| compound | theory | d(C_ads–Mo_surf), shortest [angstrom] | d(O_ads–Mo_surf), shortest [angstrom] | longest C–H bond in the adsorbed species [angstrom] | maximum C–C bond distance in the adsorbate [angstrom] | internal C-O bond length of the adsorbate [angstrom] |
|---|---|---|---|---|---|---|
| CHCHCCCHO adsorbed on Mo(321) | rev-vdW-DF2 | 2.13 | 2.12 | 1.12 | 1.47 | 1.37 |